First-principles data

With r²SCAN+rVV10, we obtain for LiLaAgTe4 (space group P4/nmm) a volume of 28.5 Å3/atom.